Computed values

At the optB86b-vdW level, SeTe (No. 152) shows a ΔHf of -0.02 eV atom⁻¹. At the r2SCAN level, CHf2S (No. 166) shows a ΔHf of -1.40 eV atom⁻¹.